DFT results

| crystal | space group | case | method | calculated band gap [eV] |
|---|---|---|---|---|
| Li2TlAsS4 | I-42m, #121 | (100)-oriented surface, 6.6 Å film | TM | 2.19 |
| TaMo2Si6 | C2/m, #12 | (100)-oriented surface, 5.9 Å film | vdW-DF3-opt1 | 0.00 |
| Zr3Ti2Zn | - | slab model of the (110) surface, about 9 Å thick, with Mn for the outermost Ti | hybrid DFT (HSE06) | 0.00 |
| Cu6Zn5Ge | P2/m, #10 | (001)-oriented surface, 19.1 Å film | hybrid DFT (HSE06) | 0.00 |
| Cu2Bi2HfO4SeS | Cmcm | - | hybrid DFT (HSE06) | 1.33 |
| Zr2N2Te | P63/mmc, #194 | (11-20)-oriented surface, 3.7 Å film | r²SCAN+SOC | 1.08 |
| CuGe2As3 | Cc, #9 | (010)-oriented surface, 17.8 Å film | hybrid DFT (HSE06) | 0.00 |
| NiIn3 | P42/mnm, #136 | (100)-oriented surface, 6.8 Å film | HSEsol | 0.00 |
| SnTeS4 | C2/m | sheet, 1 layer | HSE06+D3 | 1.40 |
| Ir3PtAl4 | P4/mmm, #123 | (110)-oriented surface, 10.3 Å film | DFT (PBEsol) | 0.00 |
| ScAgCuIn | F-43m, #216 | - | AM05 | 0.00 |
| Ta3Nb2W5 | P2/m, #10 | - | DFT (PBEsol) | 0.00 |